Simulation summary

With DFT-r2SCAN, we obtain for V$_{2}$Rh$_{9}$Zn (P4/mmm) (remark: metallic, and in good metals electrons carry most of the heat) a K/G of 1.93, a longitudinal speed of sound of 6.22 km s⁻¹, a transverse sound velocity of 3.44 km s⁻¹, an average sound velocity of 3.84 km s⁻¹, a θ$_{Debye}$ of 480 K and a lower limit of lattice thermal conductivity of 1.3 W/(m·K).